Computed values

We ran r²SCAN on HSE06 geometries on Ca on Ga's site next to a vacancy of N in wurtzite GaN [P63mc] (charge +1, spin 1/2, about Cs symmetry, nucleus: Ga with 4 N at 1.93 to 2.03 Å, 6.27 Å from the atom with the most spin) (remark: rough, as it's sensitive to the k-mesh; the isotropic part lacks core polarization; in a test radical the isotropic part was over 25% off the all-electron value) and found that its isotropic hyperfine parameter a(⁶⁹Ga) is 15.4 MHz and its Ga-69 dipolar hyperfine constant A_dip (A∥ = A_iso + 2A_dip) is 1.08 MHz. When the (Al(Si) + Y(Zr)) complex in zirconium silicate [I4_1/amd] (charge -1, spin 1/2, about Cs symmetry, nucleus: Al with 4 O at 1.70 to 1.80 Å, part of the defect, 1.8 Å from the atom with the most spin) is calculated with PBEsol on HSE06 geometries (remark: the isotropic part lacks core polarization), the isotropic component of the aluminum-27 hyperfine interaction is -20.3 MHz and the axial part b of the aluminum-27 hyperfine interaction (A∥ = A_iso + 2b) is 0.90 MHz. We ran PBEsol ΔSCF on r²SCAN geometries on the (B(C) + B(Si)) complex in 4H-silicon carbide [P6_3mc] (4H polytype, charge 0, on the C site with 4 Si at 1.89 Å and the Si site with 4 C at 1.89 to 1.90 Å, atom: C with 1 B at 1.64 Å and 3 Si at 1.92 to 1.93 Å, 1.6 Å from the defect) (remark: such values missed their lab check) and found that its ΔEB(C 1s) relative to the same site in the perfect lattice is 0.25 eV and its C 1s core-level binding energy shift relative to the average over C sites in the perfect crystal is 0.28 eV. We ran HSE on F on O's site in amorphous Ga-Zn oxide (Ga:Zn = 1:1) (mean over 4 sites with 2 Ga around the defect's anion, Fermi level at the conduction band minimum, against ½F2 and ½O2) (remark: a learned potential made the glass; not checked against measurements) and found that its formation energy in charge state +1 is 0.13 eV. When the band of the Si-O stretch of O bonded to Mg and Si (one mode per cell) at the reacting site after the step O-SiMe3* + MgCp2 → O-Mg(C5H5)* + Si(C5H5)Me3 (earlier: SiMe3(NMe2) binds at O-H and loses NMe2 as HNMe2) on α-cristobalite SiO2(101) with 4.9 single silanols per nm² (1.6 nm² cell) is calculated with GGA-PBEsol (remark: not checked against measurements; the product may have lower forms; rough, from few k-points), the per-cell infrared absorption intensity summed over x and y in the surface plane is 110 km/mol. When antipolar orthorhombic (Pbca) Hf0.5Zr0.5O2 with Ce on 12.5% of the cation sites (clamped to the polar phase's (001) plane at -2% biaxial strain, in its own lowest orientation, one quasi-random Hf14Zr14Ce4O64 cell) is calculated with r²SCAN (remark: not checked against measurements), the relative energy with respect to the ferroelectric Pca2_1 film is -30.8 meV per formula unit. We ran r²SCAN on a Ga atom (bonded to 5 O; 2.95 Å from the defect) at interstitial H (charge -1; as H on metal; nearest metals In at 2.0 Å, In at 2.0 Å, Ga at 3.0 Å, Ga at 3.2 Å and In at 3.5 Å) in a-InGaO (In:Ga = 2:1) (remark: not checked against measurements; a learned potential made the glass; usually not the lowest form at this charge; includes a lasting rearrangement of the glass; without the cell's charged background, about 0.2 eV higher per unit of positive charge; with the core hole its sign may differ) and found that its ΔEB(Ga 1s, initial state) with respect to the pristine-film Ga average is 0.07 eV and its change in the atom's initial-state Ga 1s binding energy on introducing the defect is 0.22 eV. We ran PBEsol ΔSCF on r²SCAN+rVV10 geometries on a Cl atom (in CH3Cl2Si; bonded to Si, and to Hf of the surface) of reacted SiMeCl3 (split into CH3Cl2Si (on Hf and O) and Cl (on Hf)) on OH-terminated m-HfO2(-111) (terminal OH: 2.3 nm⁻², bridging OH: 2.3 nm⁻²) (coverage 0.76 per nm²) (remark: its lab check passed, but had no case like this; other products may be lower) and found that its Cl 2p3/2 binding energy (referenced to the vacuum level of the adsorbate-free surface, calibrated to one measured line) is 205.08 eV. When an O atom (bonded to 3 In; 2.89 Å from the defect) at an O vacancy holding one H (charge +1; as H on metal; the missing O was bonded to 1 In and 2 Ga; nearest metals Ga at 1.9 Å, Ga at 1.9 Å, In at 2.4 Å, In at 3.4 Å and Ga at 3.5 Å) in a-InGaO (In:Ga = 1:1) is calculated with HSE06 on r²SCAN geometries (remark: such values missed their lab check; a learned potential made the glass), the ¹⁷O quadrupole coupling constant (C_Q) is 6.23 MHz. When an O atom (bonded to 1 In and 2 Ga; 3.34 Å from the defect) (the lower in coupling of 2 such) at an O vacancy (charge 0; the missing O was bonded to 3 In and 1 Ga; nearest metals In at 1.7 Å, Ga at 2.1 Å, In at 2.3 Å, In at 2.4 Å and Ga at 3.0 Å) in a-InGaO (In:Ga = 1:2) is calculated with HSE06 on r²SCAN geometries (remark: such values missed their lab check; a learned potential made the glass; the sign means little, as η is near 1), the ¹⁷O quadrupole coupling constant (C_Q) is -3.29 MHz. We ran LAK on r²SCAN geometries on Ge-substituted InAlP2 (P-4m2, 12.5% of the In sublattice, dopant concentration 1.4×10²¹ cm⁻³) (ordered alloy, periodic array of neutral dopants, at the undoped r2SCAN lattice, no spin-orbit coupling) (remark: not checked against measurements) and found that its change in VBM energy due to doping, with the host atom cores as reference is -0.052 eV, its Bloch spectral weight of the VB edge is 96 %, its Ge contribution to the valence band maximum is 0.7 %, its VBM exchange splitting ΔEex (minority − majority) is 0.029 eV, its shift of the conduction band minimum on doping, referenced to the host atomic cores is -0.103 eV and its spectral weight retained by the conduction band edge is 96 %. When a Cl adatom on Fe(100) is calculated with r²SCAN+rVV10 (remark: this method missed its lab check on barriers), the minimum activation energy for surface diffusion by hopping is 0.060 eV. When the reaction Ru(cod)(CO)3* → Ru(CO)3* + cod* on Ru(0001) (cod: 1,5-cyclooctadiene) is calculated with harmonic transition-state theory on rev-vdW-DF2 (remark: this method missed its lab check on barriers; a ligand is bound by another atom than usual), the 300 °C reverse rate constant per site at unit coverages, log10(k/s⁻¹) is -8.8. When the aqueous cleavage of the Ti-O bond of Ti(OH)3-OTi(OH)3 (a cluster model of TiO2) by HF with H3O⁺ (3 further explicit waters, etchant at 1 mol/L, its parts already together, an alternative to the lowest path found, a path on which the metal first binds the new group) is calculated with LC-ωPBE-D3(BJ)/SMD//B3LYP-D4 (remark: this method missed its lab check; the metal has fewer neighbors than in many solids, so may react far more easily than its film; the metal may hold too few waters; ωB97M-V's barriers on metals are below measured ones; forms with a further bridge, which can be much lower, were left out), the ΔG‡(25 °C, largest rise from reactants or any earlier minimum) is 51.8 kJ mol⁻¹. We ran harmonic transition-state theory on RPBE//rev-vdW-DF2 on the reaction Si3H8* → SiH3SiH2SiH2* + H* on Ru/Si-terminated CsCl-type RuSi(110) precovered with 12.3 O per nm² (0.97 nm² cell) (remark: the layer has a lower arrangement that the search missed; the surface itself rearranges; counts from the reactant's rearranged layer; the search may have missed a lower arrangement of the layer; may include a further rebuilding of the surface; any barrier to entering the layer is left out) and found that its log10(sr) at 300 °C, with sr the reactive sticking coefficient without blocking by the layer is -18.2. We ran ωB97M-V//r²SCAN+rVV10 on the reaction Zr* + 4 F* + CH3CN(g) → Zr vacancy + ZrF4(CH3CN)(g) at a top Zr atom (originally bonded to 6 F; already out on the surface, 6.4 Å from its lattice site) on fluorinated monoclinic ZrO2(-111), with 18.0 F per nm² (in a rebuilt form of the surface, 1.33 nm² cell) (remark: not checked against measurements; the surface has many rebuilt forms, and lower ones may exist; the surface is metastable, as it has a lower form) and found that its overall reaction energy, normalized per atom removed is 1.74 eV. When the reaction Si-O + CH3OH → Si-OCH3 + H-O of one molecule with one Si-O bond in borophosphosilicate glass with three B and two P to 14 Si (modelled as Si28B6P4O75) (at one 1.62 Å bond picked as typical, with the attacked Si bonded to 4 O, and the leaving O to 2 Si at an angle of 143° to the bond) is calculated with r²SCAN+rVV10 (remark: not checked against measurements; the glass is a bond-switching model), the encounter complex energy relative to the infinitely separated molecule and glass is 0.01 eV. We ran r²SCAN+rVV10 on a one-layer CuLaP2S6 sheet adopting the CuInP2S6 structure (in a form with no polar shift, on its own relaxed lattice) (remark: not checked against measurements) and found that its energy difference from the polar phase is 264.09 meV per 10-atom cell. When an O atom (bonded to 2 In and 2 Zn; 2.01 Å from the defect) at an O vacancy holding two H (charge +2; as one H on metal and a hydroxyl; the missing O was bonded to 3 In and 1 Zn; nearest metals Zn at 1.7 Å, In at 2.0 Å, In at 2.6 Å, In at 3.0 Å and In at 3.6 Å) in amorphous In-Zn oxide (In:Zn = 1:3) is calculated with r²SCAN (remark: not checked against measurements; a learned potential made the glass; without the cell's charged background, about 0.2 eV higher per unit of positive charge; with the core hole its sign may differ), the ΔEB(O 1s, initial state) with respect to the pristine-film O average is 0.36 eV and the change in the atom's initial-state O 1s binding energy on introducing the defect is 0.60 eV. We ran binary-encounter-Bethe (BEB) theory on G0W0 levels//ωB97X-D3(BJ) on gaseous GaH(OMe)2 (name: hydridodimethoxogallium) (remark: this method missed its lab check) and found that its σ_max (total electron-impact ionization) is 13.0 Å². When CO2 dissociation to CO + O on Mo(321) with 9.0 preadsorbed CO per nm² (1.11 nm² cell) is calculated with rev-vdW-DF2 (remark: this method missed its lab check on clean surfaces' barriers; the surface itself rearranges; the layer rearranges into a lower form than its reference; the layer rearranges into a higher form than its reference, and a lower one may exist; the layer has a lower arrangement that the search missed; the barrier may be far too high, as the path may not begin at the reactant's lowest pose; the search may have missed a lower arrangement of the layer), the reverse activation energy relative to the separately adsorbed products is 1.49 eV. When the Ir(Ge) defect in orthorhombic germanium selenide is calculated with r²SCAN+rVV10 (remark: this charge state isn't settled), the shortest Ir–Se separation, defect charge +1 is 2.51 angstrom, the off-center distance of the Ir dopant, charge state +1 is 1.01 angstrom, the shortest Ir–Ge separation, defect charge 0 is 2.50 angstrom, the off-center distance of the Ir dopant, charge state 0 is 1.00 angstrom, the shortest Ir–Ge separation, defect charge -1 is 2.45 angstrom and the off-center distance of the Ir dopant, charge state -1 is 1.05 angstrom. We ran ωB97M-V/C-PCM//B3LYP-D4 on the aqueous cleavage of the Si-Ge bond of SiH2(GeH3)-GeH3 (a cluster model of SiGe) by water (6 further explicit waters, in pure water, associative path) (remark: this method missed its lab check; the change with temperature is unreliable; ωB97M-V's barriers for Ge and SiGe are far above those from measured etch rates) and found that its log10 of the Eyring rate constant per bond (s⁻¹) in pure water at 80 °C is -5.3 and its log10 of the Eyring rate constant per bond (s⁻¹) in pure water at 160 °C is -3.6. We ran LAK with a full core hole on r²SCAN geometries on an O atom (neighbours Zn at 1.92 Å (which has 4 O), Zn at 1.98 Å (4 O), Zn at 1.98 Å (4 O), Zn at 1.99 Å (4 O)) in a-InZnO (In:Zn = 1:2) (defect-free, quenched sample 7, rearranged to a lower form, 1 eV broadening, energy scale calibrated to ZnO's measured peak) (remark: such values missed their lab check; a learned potential made the glass) and found that its onset energy of the oxygen K-edge NEXAFS spectrum at the 0.25 Mb level is 531.97 eV, its center of gravity of the O K-edge absorption from 528 to 548 eV is 538.86 eV, its E_peak (O K-edge XAS, peak 1 of 4) is 534.2 eV, its O K-edge absorption peak energy (2nd of 4 peaks) is 537.8 eV, its E_peak (O K-edge absorption, peak 3 of 4) is 541.5 eV and its E_peak (O K-edge XAS, peak 4 of 4) is 547.0 eV.